When the strontium zinc aluminum silicide Sr₂Zn₄AlSi₃ (P-4m2) is calculated with r2SCAN, the L* value is 76, the CIE a* is 0.00, the colour coordinate b* is -5 and the colour coordinate C* (CIELAB) is 5.
We ran r2SCAN on intermetallic AgAuZn₄ (C2/m) and found that its L* value is 87, its CIE a* is 2, its colour coordinate b* is 1 and its colour coordinate C* (CIELAB) is 2.
We ran r2SCAN on the zirconium tantalum nitride ZrTaN (P4/nmm) and found that its L* value is 78, its CIE a* is 0.00, its colour coordinate b* is 14 and its colour coordinate C* (CIELAB) is 14.
We ran r2SCAN on Mg14ZrSn (P-6m2) and found that its L* value is 89, its CIE a* is 2, its colour coordinate b* is -1 and its colour coordinate C* (CIELAB) is 2.